Computed values

## Cu2PdTe6 [P21/c], neutral Cu vacancy
r²SCAN+rVV10 results
vacancy-induced change in total magnetic moment: 0.00 Bohr magnetons

## TiPtAl [P6₃/mmc]
RPA on RPBE's orbitals, for PBEsol's lowest face results
surface energy in the random phase approximation: 1.71 J/m²

## MgNiIn [Fddd], (011) surface, no spin
PBEsol results
work function: 3.87 eV

## CeRuSn [C2/m], (100) surface plane
r²SCAN results
work function: 3.89 eV